First-principles data

According to harmonic transition-state theory on rev-vdW-DF2, HCHO* → CH2* + O* on Ru(0001) with 1.3 2,4-dimethylpentadienyl ligands per nm² preadsorbed (1.59 nm² cell, dmpd: 2,4-dimethylpentadienyl) (remark: this method missed its lab check on clean surfaces' barriers) has a log10 of the rate constant of the forward reaction in s⁻¹ at 200 °C of 2.3, a log10 of the rate constant of the forward reaction in s⁻¹ at 300 °C of 4.3, a log10 of the rate constant of the forward reaction in s⁻¹ at 400 °C of 5.7 and a common logarithm of the rate constant of the back reaction in s⁻¹ per site, at 300 °C and unit coverages of -5.4.
According to harmonic transition-state theory on optB88-vdW//rev-vdW-DF2, the reaction Ir(Me-amd)(CO)2* → Ir(CH3NC(CH3)NCH2)(CO)2* + H* on Ir(111) precovered with 1.9 Me-amd per nm² (1.61 nm² cell, Me-amd: N,N'-dimethylacetamidinate) (remark: the same calculation in rev-vdW-DF2 missed its lab check on clean surfaces' barriers; may be too fast, as any rise to the separated fragments isn't counted) has a log10 of the rate constant of the forward reaction in s⁻¹ at 200 °C of 8.2, a log10 of the rate constant of the forward reaction in s⁻¹ at 300 °C of 9.0, a log10 of the rate constant of the forward reaction in s⁻¹ at 400 °C of 9.6 and a log10 of the reactive sticking coefficient at 300 °C, neglecting site blocking by the layer of 0.0.
At the harmonic transition-state theory on RPBE//rev-vdW-DF2 level, dissociation of adsorbed cyclo[CH(SiCl)CHCHCHCH] into adsorbed Cp and adsorbed SiCl on Sc/Si-terminated ScSi(010), with axes c < a < b (remark: the path may rise further; only an estimate, as no saddle converged) shows a log10 of the rate constant of the forward reaction in s⁻¹ at 200 °C of 6.2, a log10 of the rate constant of the forward reaction in s⁻¹ at 300 °C of 7.1 and a log10 of the rate constant of the forward reaction in s⁻¹ at 400 °C of 7.7.
According to harmonic transition-state theory on optB88-vdW//rev-vdW-DF2, the decomposition Al(C2H5)3I* → Al(C2H5)2I* + C2H5* on CuAl(001) in its η2 phase (Al/Cu-terminated, axes b < c < a) (remark: the same calculation in rev-vdW-DF2 missed its lab check on barriers) has a log10 of the rate constant of the forward reaction in s⁻¹ at 200 °C of 9.6, a log10 of the rate constant of the forward reaction in s⁻¹ at 300 °C of 10.3, a log10 of the rate constant of the forward reaction in s⁻¹ at 400 °C of 10.7 and a common logarithm of the rate constant of the back reaction in s⁻¹ per site, at 300 °C and unit coverages of 3.4.
At the harmonic transition-state theory on r²SCAN+rVV10//rev-vdW-DF2 level, the reaction MoO2(acac)2* → MoO2(CH3C(O)CHC(CH2)O)(acac)* + H* on Mo(321) precovered with 5.4 CO per nm² (1.67 nm² cell, acac: acetylacetonate) (remark: the same calculation in rev-vdW-DF2 missed its lab check on clean surfaces' barriers; the surface itself rearranges; the layer rearranges into a higher form than its reference, and a lower one may exist; may be too fast, as any rise to the separated fragments isn't counted) shows a log10 of the rate constant of the forward reaction in s⁻¹ at 200 °C of 2.6, a log10 of the rate constant of the forward reaction in s⁻¹ at 300 °C of 4.4, a log10 of the rate constant of the forward reaction in s⁻¹ at 400 °C of 5.7 and a log10 of the reactive sticking coefficient at 300 °C, neglecting site blocking by the layer of 0.0.
According to harmonic transition-state theory on r²SCAN+rVV10//rev-vdW-DF2, the reaction MoO2I2* → MoO2I* + I* on Mo/Si-terminated tetragonal MoSi2(110) (remark: the same calculation in rev-vdW-DF2 missed its lab check on barriers; it probably has a faster way to split) has a log10 of the rate constant of the forward reaction in s⁻¹ at 200 °C of 10.2, a log10 of the rate constant of the forward reaction in s⁻¹ at 300 °C of 10.5, a log10 of the rate constant of the forward reaction in s⁻¹ at 400 °C of 10.8, a common logarithm of the rate constant of the back reaction in s⁻¹ per site, at 300 °C and unit coverages of 11.4 and a log10 of the reaction probability per incident gas molecule at 300 °C of 0.0.
At the harmonic transition-state theory on rev-vdW-DF2 level, the reaction SiH3CH3* → CH3* + SiH3* on Ni-terminated δ-Ni2Si(100) (axes b < a < c) precovered with 5.7 Cl per nm² (in-plane cell area 1.05 nm²) (remark: this method missed its lab check on clean surfaces' barriers; the layer rearranges into a higher form than its reference, and a lower one may exist; the barrier may be too low, as DFT didn't follow the whole path) shows a log10 of the rate constant of the forward reaction in s⁻¹ at 200 °C of -2.5, a log10 of the rate constant of the forward reaction in s⁻¹ at 300 °C of 0.0, a log10 of the rate constant of the forward reaction in s⁻¹ at 400 °C of 1.8, a common logarithm of the rate constant of the back reaction in s⁻¹ per site, at 300 °C and unit coverages of 1.9 and a log10 of the reactive sticking coefficient at 300 °C, neglecting site blocking by the layer of -3.9.
At the harmonic transition-state theory on r²SCAN+rVV10//rev-vdW-DF2 level, the reaction Al(iPr-amd)(CH3)* → Al(iPr-amd)* + CH3* on Al/Cu-terminated θ-CuAl2(101) (iPr-amd: N,N'-diisopropylacetamidinate) (remark: the same calculation in rev-vdW-DF2 missed its lab check on barriers) shows a log10 of the rate constant of the forward reaction in s⁻¹ at 200 °C of 7.4, a log10 of the rate constant of the forward reaction in s⁻¹ at 300 °C of 8.5, a log10 of the rate constant of the forward reaction in s⁻¹ at 400 °C of 9.3 and a common logarithm of the rate constant of the back reaction in s⁻¹ per site, at 300 °C and unit coverages of 11.0.
According to harmonic transition-state theory on RPBE//rev-vdW-DF2, the reaction Rh(CH2CHCHCH2)(Cp)* + O* → Rh(CH2CHCHCH)(Cp)* + OH* on Rh(100) (remark: an adsorbate's ring lies on the surface, and has nearly left its metal) has a lg(k_f/s⁻¹) at 200 °C, site-normalised, unit coverages of -0.3, a lg(k_f/s⁻¹) at 300 °C, site-normalised, unit coverages of 1.7, a lg(k_f/s⁻¹) at 400 °C, site-normalised, unit coverages of 3.2 and a common logarithm of the rate constant of the back reaction in s⁻¹ per site, at 300 °C and unit coverages of -0.4.
At the harmonic transition-state theory on r²SCAN+rVV10//rev-vdW-DF2 level, Ni–ring bond cleavage on Al-terminated NiAl(100) (Ni(cyclo[CCHCHCHCH])(NO)* → Ni(NO)* + cyclo[CCHCHCHCH]*) (remark: the same calculation in rev-vdW-DF2 missed its lab check on barriers; an adsorbate's ring lies on the surface, and has nearly left its metal; a lower path, on which other bonds change too, may exist) shows a log10 of the rate constant of the forward reaction in s⁻¹ at 200 °C of 3.0, a log10 of the rate constant of the forward reaction in s⁻¹ at 300 °C of 4.7 and a log10 of the rate constant of the forward reaction in s⁻¹ at 400 °C of 5.9.
According to harmonic transition-state theory on r²SCAN+rVV10//rev-vdW-DF2, the reaction Ta((CH3)3CN)(N(CH3)2)3* → Ta(N(CH3)2)3* + (CH3)3CN* on N-terminated ε-TaN(10-11) (remark: the same calculation in rev-vdW-DF2 missed its lab check on barriers; a much lower path may exist) has a log10 of the rate constant of the forward reaction in s⁻¹ at 200 °C of 0.0, a log10 of the rate constant of the forward reaction in s⁻¹ at 300 °C of 2.3, a log10 of the rate constant of the forward reaction in s⁻¹ at 400 °C of 3.9, a common logarithm of the rate constant of the back reaction in s⁻¹ per site, at 300 °C and unit coverages of -12.5 and a log10 of the reaction probability per incident gas molecule at 300 °C of 0.0.
According to harmonic transition-state theory on r²SCAN+rVV10//rev-vdW-DF2, the reaction Hf(NH)Br* + H* → Hf(NH)* + HBr* on Hf/N-terminated HfN(100) (remark: the same calculation in rev-vdW-DF2 missed its lab check on barriers; freeing the products takes more than this barrier; probably too high; only an estimate, as no saddle converged; a reactant or product has no intact minimum) has a lg(k_f/s⁻¹) at 200 °C, site-normalised, unit coverages of -28.7, a lg(k_f/s⁻¹) at 300 °C, site-normalised, unit coverages of -21.1 and a lg(k_f/s⁻¹) at 400 °C, site-normalised, unit coverages of -15.7.
At the harmonic transition-state theory on rev-vdW-DF2 level, cyclo[C(CH3)(NCH3)N(CH3)SiH]_ad → SiHC(CH3)(NCH3)2_ad on the (0001) surface of Co (remark: this method missed its lab check on barriers; the barrier may be far too high, as the path may not begin at the reactant's lowest pose; only an estimate, as no saddle converged) shows a log10 of the rate constant of the forward reaction in s⁻¹ at 200 °C of -14.3, a log10 of the rate constant of the forward reaction in s⁻¹ at 300 °C of -9.5, a log10 of the rate constant of the forward reaction in s⁻¹ at 400 °C of -6.1 and a log₁₀ of the backward rate constant k_b (s⁻¹) at 300 °C of -0.8.
At the harmonic transition-state theory on rev-vdW-DF2 level, the reaction Ti(CH3CH(CH3)O)* + H* → Ti* + CH3CH(CH3)OH* on Si/Ti-terminated C54-TiSi2(131) (axes a < b < c) (remark: this method missed its lab check on barriers; the saddle is only one stage's, and another may be higher; DFT didn't follow the whole path) shows a lg(k_f/s⁻¹) at 200 °C, site-normalised, unit coverages of -12.7, a lg(k_f/s⁻¹) at 300 °C, site-normalised, unit coverages of -8.1, a lg(k_f/s⁻¹) at 400 °C, site-normalised, unit coverages of -4.9 and a common logarithm of the rate constant of the back reaction in s⁻¹ per site, at 300 °C and unit coverages of 4.2.
At the harmonic transition-state theory on optB88-vdW//rev-vdW-DF2 level, the reaction NiCl2* + Zn* → NiCl* + ZnCl* on Ni(111) (remark: the same calculation in rev-vdW-DF2 missed its lab check on barriers; close to its periodic image, so may depend on the cell's size) shows a lg(k_f/s⁻¹) at 200 °C, site-normalised, unit coverages of 7.9, a lg(k_f/s⁻¹) at 300 °C, site-normalised, unit coverages of 8.8, a lg(k_f/s⁻¹) at 400 °C, site-normalised, unit coverages of 9.4 and a common logarithm of the rate constant of the back reaction in s⁻¹ per site, at 300 °C and unit coverages of 11.0.
At the harmonic transition-state theory on optB88-vdW//rev-vdW-DF2 level, the surface reaction MoF5(ads) + SiH3(ads) → MoF4(ads) + SiH3F(ads) on Si-terminated Mo5Si3(110) (remark: the same calculation in rev-vdW-DF2 missed its lab check on barriers) shows a lg(k_f/s⁻¹) at 200 °C, site-normalised, unit coverages of -5.4, a lg(k_f/s⁻¹) at 300 °C, site-normalised, unit coverages of -2.1, a lg(k_f/s⁻¹) at 400 °C, site-normalised, unit coverages of 0.3 and a common logarithm of the rate constant of the back reaction in s⁻¹ per site, at 300 °C and unit coverages of -2.6.
At the harmonic transition-state theory on rev-vdW-DF2 level, the reaction SiI2CH3* → CH3* + SiI2* on Si-terminated HfSi(210) (axes b < c < a) (remark: this method missed its lab check on barriers; only an estimate, as no saddle converged) shows a log10 of the rate constant of the forward reaction in s⁻¹ at 200 °C of -6.7, a log10 of the rate constant of the forward reaction in s⁻¹ at 300 °C of -3.2, a log10 of the rate constant of the forward reaction in s⁻¹ at 400 °C of -0.7 and a common logarithm of the rate constant of the back reaction in s⁻¹ per site, at 300 °C and unit coverages of 2.6.
At the harmonic transition-state theory on r²SCAN+rVV10//rev-vdW-DF2 level, the decomposition of surface-bound AlH2Br to surface-bound AlH2 and bromine adatom on W(110) (remark: the same calculation in rev-vdW-DF2 missed its lab check on barriers) shows a log10 of the rate constant of the forward reaction in s⁻¹ at 200 °C of 7.9, a log10 of the rate constant of the forward reaction in s⁻¹ at 300 °C of 8.7, a log10 of the rate constant of the forward reaction in s⁻¹ at 400 °C of 9.4, a common logarithm of the rate constant of the back reaction in s⁻¹ per site, at 300 °C and unit coverages of 7.0 and a log10 of the reaction probability per incident gas molecule at 300 °C of 0.0.
At the harmonic transition-state theory on optB88-vdW//rev-vdW-DF2 level, the surface step ZrF4* + H* → ZrF3* + HF* on ZrSi2(021) (Si termination, cell setting c < a < b) (remark: the same calculation in rev-vdW-DF2 missed its lab check on barriers; the path's real top is probably higher; only an estimate, as no saddle converged) shows a lg(k_f/s⁻¹) at 200 °C, site-normalised, unit coverages of -7.8, a lg(k_f/s⁻¹) at 300 °C, site-normalised, unit coverages of -3.8, a lg(k_f/s⁻¹) at 400 °C, site-normalised, unit coverages of -1.0 and a common logarithm of the rate constant of the back reaction in s⁻¹ per site, at 300 °C and unit coverages of 8.7.
At the harmonic transition-state theory on optB88-vdW//rev-vdW-DF2 level, Al(C2H5)3* → Al(C2H5)2* + C2H5* on F-precovered (9.9 nm⁻²) Al/Rh-terminated RhAl(110) (in-plane cell area 1.01 nm²) (remark: the same calculation in rev-vdW-DF2 missed its lab check on clean surfaces' barriers; the surface itself rearranges; the layer rearranges into a lower form than its reference; it may split as it lands; the layer has a lower arrangement that the search missed; counts from the reactant's rearranged layer; the top may be too high, as its layer is in a higher form than the reactant's; the search may have missed a lower arrangement of the layer; may include a further rebuilding of the surface; may be too fast, as any rise to the separated fragments isn't counted) shows a log10 of the rate constant of the forward reaction in s⁻¹ at 200 °C of 11.5, a log10 of the rate constant of the forward reaction in s⁻¹ at 300 °C of 11.7 and a log10 of the rate constant of the forward reaction in s⁻¹ at 400 °C of 11.8.
According to harmonic transition-state theory on optB88-vdW//rev-vdW-DF2, the reaction Zr(cyclo[CCHCHCHCH])(N(CH3)2)3* → Zr(N(CH3)2)3* + cyclo[CCHCHCHCH]* on Al-terminated D023-ZrAl3(110) (remark: the same calculation in rev-vdW-DF2 missed its lab check on barriers) has a log10 of the rate constant of the forward reaction in s⁻¹ at 200 °C of 4.8, a log10 of the rate constant of the forward reaction in s⁻¹ at 300 °C of 6.1, a log10 of the rate constant of the forward reaction in s⁻¹ at 400 °C of 7.0 and a common logarithm of the rate constant of the back reaction in s⁻¹ per site, at 300 °C and unit coverages of 6.0.
At the harmonic transition-state theory on r²SCAN+rVV10//rev-vdW-DF2 level, Ni(CH2CHCH2)2* dissociation to Ni(CH2CHCH2)* and CH2CHCH2* on Si-precovered, Si-terminated NiSi2(111) (15.6 added atoms/nm²) (in-plane cell area 1.15 nm²) (remark: the same calculation in rev-vdW-DF2 missed its lab check on clean surfaces' barriers; may be too fast, as any rise to the separated fragments isn't counted) shows a log10 of the rate constant of the forward reaction in s⁻¹ at 200 °C of 12.1, a log10 of the rate constant of the forward reaction in s⁻¹ at 300 °C of 12.3, a log10 of the rate constant of the forward reaction in s⁻¹ at 400 °C of 12.4 and a log10 of the reaction probability per incident gas molecule at 300 °C of 0.0.
At the harmonic transition-state theory on RPBE//rev-vdW-DF2 level, the reaction SiH3SiHSiH2* → SiH3SiH* + SiH2* on Co/Si-terminated CoSi2(110) (remark: the saddle has no imaginary mode on a rigid slab; the barrier may be too low, as DFT didn't follow the whole path) shows a log10 of the rate constant of the forward reaction in s⁻¹ at 200 °C of 9.9, a log10 of the rate constant of the forward reaction in s⁻¹ at 300 °C of 10.4, a log10 of the rate constant of the forward reaction in s⁻¹ at 400 °C of 10.9 and a common logarithm of the rate constant of the back reaction in s⁻¹ per site, at 300 °C and unit coverages of 6.1.
At the harmonic transition-state theory on RPBE//rev-vdW-DF2 level, the reaction NiCl* → Ni* + Cl* on Ni/Si-terminated NiSi(010) (axes b < a < c) (remark: the saddle has no imaginary mode on a rigid slab; the saddle is mainly another motion than the bond's breaking) shows a log10 of the rate constant of the forward reaction in s⁻¹ at 200 °C of 11.0, a log10 of the rate constant of the forward reaction in s⁻¹ at 300 °C of 11.2, a log10 of the rate constant of the forward reaction in s⁻¹ at 400 °C of 11.4 and a common logarithm of the rate constant of the back reaction in s⁻¹ per site, at 300 °C and unit coverages of 9.6.
At the harmonic transition-state theory on rev-vdW-DF2 level, the reaction CNH* → NH* + C* on Al-terminated Ni2Al3(10-11) (remark: this method missed its lab check on barriers) shows a log10 of the rate constant of the forward reaction in s⁻¹ at 200 °C of 2.8, a log10 of the rate constant of the forward reaction in s⁻¹ at 300 °C of 4.6, a log10 of the rate constant of the forward reaction in s⁻¹ at 400 °C of 5.9 and a common logarithm of the rate constant of the back reaction in s⁻¹ per site, at 300 °C and unit coverages of -9.5.
According to harmonic transition-state theory on rev-vdW-DF2, ScBr3(ad) → ScBr2(ad) + Br(ad) on Al/Sc-terminated Al3Sc(111) precovered with CH3CH(CH2)CH3 at 3.4 × 10¹⁴ cm⁻² (in-plane cell area 1.16 nm²) (remark: this method missed its lab check on clean surfaces' barriers; the layer rearranges into a higher form than its reference, and a lower one may exist; the barrier may be too high, as the path starts above the reactants' lowest state; the saddle has no imaginary mode on a rigid slab; may be too fast, as any rise to the separated fragments isn't counted) has a log10 of the rate constant of the forward reaction in s⁻¹ at 200 °C of 6.2, a log10 of the rate constant of the forward reaction in s⁻¹ at 300 °C of 7.2 and a log10 of the rate constant of the forward reaction in s⁻¹ at 400 °C of 8.0.
According to harmonic transition-state theory on r²SCAN+rVV10//rev-vdW-DF2, breakdown of CCHCHCHCCC already adsorbed on Al/Ru-terminated RuAl(110) into CCHCHCHC* and C2* (remark: the same calculation in rev-vdW-DF2 missed its lab check on barriers; the slab's lower magnetic state isn't used) has a log10 of the rate constant of the forward reaction in s⁻¹ at 200 °C of 6.3, a log10 of the rate constant of the forward reaction in s⁻¹ at 300 °C of 7.5, a log10 of the rate constant of the forward reaction in s⁻¹ at 400 °C of 8.3 and a common logarithm of the rate constant of the back reaction in s⁻¹ per site, at 300 °C and unit coverages of 4.1.
According to harmonic transition-state theory on optB88-vdW//rev-vdW-DF2, the reaction Zn(C2H5)* + H* → Zn* + C2H6* on Pt(111) (remark: the same calculation in rev-vdW-DF2 missed its lab check on barriers) has a lg(k_f/s⁻¹) at 200 °C, site-normalised, unit coverages of 2.7, a lg(k_f/s⁻¹) at 300 °C, site-normalised, unit coverages of 4.4, a lg(k_f/s⁻¹) at 400 °C, site-normalised, unit coverages of 5.6 and a common logarithm of the rate constant of the back reaction in s⁻¹ per site, at 300 °C and unit coverages of 2.9.
At the harmonic transition-state theory on optB88-vdW//rev-vdW-DF2 level, the reaction CH3NCH* → CH2NCH* + H* on Si-terminated IrSi(011) (axes b < a < c) precovered with 7.6 Si per nm² (in-plane cell area 1.57 nm²) (remark: the same calculation in rev-vdW-DF2 missed its lab check on clean surfaces' barriers; the surface itself rearranges) shows a log10 of the rate constant of the forward reaction in s⁻¹ at 200 °C of 1.5, a log10 of the rate constant of the forward reaction in s⁻¹ at 300 °C of 3.4, a log10 of the rate constant of the forward reaction in s⁻¹ at 400 °C of 4.7 and a common logarithm of the rate constant of the back reaction in s⁻¹ per site, at 300 °C and unit coverages of 5.8.